Calculated properties

According to DFT-PBEsol, orthorhombic EuZnSi in Immm (+1.6% equibiaxial strain in (100)) has a density of states within about 0.2 eV of the Fermi level of 1.754 states/eV per atom, a spin polarisation near the Fermi level of 91.12 % and a largest spin moment on one atom of 6.508 μB. According to DFT-PBE, hexagonal Zr9V4Rh in P6_3/mmc has a volume of 19.9 Å³ per atom. At the PET-OMat-S (machine-learned potential) level, monoclinic VW4Ge3Si7 in Cm (ε_biax = -3.6% in the (100) plane, all other strains zero) shows an energy relative to the unstrained cell of 62.88 meV/atom and a mean in-plane stress, positive in tension of -22.01 GPa. According to DFT-PBE, cubic CuCr4AlTe8 in F-43m (-1.2% axial strain in the [110] direction) has a volume of 26.2 Å³ per atom.